{"compound": "α-cristobalite SiO2(101) surface with 4.9 single silanol groups per nm²", "system": "band of the O-H stretch of hydrogen-bonded OH bonded to Si (one mode per cell) at the reacting site before the step O-HfCl3* + MeNH2 → O-HfCl2(NHMe)* + HCl (earlier: HfCl4 binds at O-H and loses Cl as HCl), simulation cell of 1.6 nm²", "method": "DFT-PBEsol", "remark": "not checked against measurements", "infrared intensity (per cell, field normal to the surface) [km/mol]": 130}
{"compound": "H-passivated Si(100)-2×1 surface made up of H–Si–Si–H dimers", "system": "band of the skeletal bend at N bonded to two C and Mo (mixed with the skeletal bend at Mo bonded to three N and Si; Mo-N stretch of N bonded to two C and Mo; one mode per cell) at the reacting site after the step Si-H* + Mo(NtBu)2(NMe2)2 → Si-Mo(NtBu)2(NMe2)* + HNMe2, simulation cell of 1.2 nm²", "method": "DFT-PBEsol", "remark": "not checked against measurements; the product may have lower forms; less sure, as it couples to atoms that were held; rough, from few k-points", "infrared intensity (per cell, summed over both in-plane directions) [km/mol]": 0.5}
{"compound": "(0001) surface of β-Si3N4 bearing 6.0 NH2 and 6.0 NH per square nanometer", "system": "band of the bend of NH bonded to two Si (2 modes per cell) at the reacting site before the step N-H* + Si(nPr)Cl3 → N-Si(nPr)Cl2* + HCl, simulation cell of 1.5 nm²", "method": "r2SCAN+rVV10", "remark": "not checked against measurements", "infrared intensity (per cell, field normal to the surface) [km/mol]": 24}